- calcium gallate (Fd-3m, #227): r2SCAN meta-GGA density 4.93 g/cm³, energy above competing phases 93 meV/atom, cohesive energy 5.10 eV/atom
- CaLaSbO (P4/nmm, #129): r2SCAN+rVV10 formation energy -2.38 eV per atom
- alpha-Al2S3 (P61): r2SCAN+rVV10 formation energy -1.25 eV per atom; vs experiment: formation enthalpy -724 kJ/mol (single crystal, 298 K)
- Mg2Ti3O2N3 (I4/mmm, #139): r2SCAN meta-GGA formation energy -2.31 eV per atom